First-principles data

Crystal & Symmetry & Case & Theory & Remark & IP [eV] \\
\hline
SnHfO3 & R-3 & sheet, 1 layer & r²SCAN+rVV10 & - & 5.82 \\
YBiSSe2 & R3m, #160 & 2D slab, 1L & PBE+D3(BJ) & doubtful & 5.77 \\
(100)-oriented B3NP2 surface & Imm2, #44 & 9.0 Å thick film & PBEsol & - & 5.66 \\
(11-20)-oriented SnGe2SeTe2 surface & P3m1, #156 & 4.2 Å thick film & rSCAN & - & 4.99 \\